Computed values

Within DFT-r2SCAN, Fe₈TaTi₃ [R3m, rhombohedral] is found to have a Ti 3d electron count per atom (filled states) of 2.9, a barycentre of the filled part of the Ti 3d band referenced to the Fermi energy of -2.12 eV, a Ta 5d electron count per atom (filled states) of 4.1, a barycentre of the filled part of the Ta 5d band referenced to the Fermi energy of -2.72 eV, a Fe 3d electron count per atom (filled states) of 6.8 and a barycentre of the filled part of the Fe 3d band referenced to the Fermi energy of -2.73 eV.